{"compound": "Nb9Ga4C8", "space_group": "R-3m", "method": "r2SCAN", "bulk modulus [GPa]": 209}
{"compound": "H2Si2C2O", "space_group": "P-3m1", "method": "r2SCAN", "bulk modulus [GPa]": 56}
{"compound": "TiPt2Zn", "space_group": "P4/mmm", "method": "r2SCAN", "bulk modulus [GPa]": 198}
{"compound": "Sc3BiAs", "space_group": "Pnma", "method": "r2SCAN", "bulk modulus [GPa]": 78}
{"compound": "Li2MgSnSe4", "space_group": "I-4", "method": "r2SCAN+rVV10", "bulk modulus [GPa]": 35}
{"compound": "NiPd3Si4", "space_group": "P21/m", "method": "r2SCAN", "bulk modulus [GPa]": 167}
{"compound": "Ru8BeGa23", "space_group": "C2/m", "method": "r2SCAN", "bulk modulus [GPa]": 122}
{"compound": "RhPd3ZnIn3", "space_group": "P4/nmm", "method": "r2SCAN", "bulk modulus [GPa]": 146}
{"compound": "Sc2HfAl2C4", "space_group": "R-3m", "method": "r2SCAN", "bulk modulus [GPa]": 180}
{"compound": "6H-Ba3ZnRu2O9", "method": "r2SCAN", "bulk modulus [GPa]": 121}
{"compound": "Nb4Rh17Te4", "space_group": "Cm", "method": "r2SCAN", "bulk modulus [GPa]": 129}
{"compound": "SrY2Zr6N9", "space_group": "P-3m1", "method": "r2SCAN", "bulk modulus [GPa]": 215}
{"compound": "Ce3(PO4)4", "space_group": "P1", "method": "r2SCAN+U", "bulk modulus [GPa]": 39}
{"compound": "Ti5N6", "space_group": "C2/m", "method": "r2SCAN", "bulk modulus [GPa]": 257}
{"compound": "Ba2Zr2TiO8", "space_group": "Cm", "method": "r2SCAN", "bulk modulus [GPa]": 152}
{"compound": "La2WO6", "space_group": "P212121", "method": "r2SCAN+U", "bulk modulus [GPa]": 119}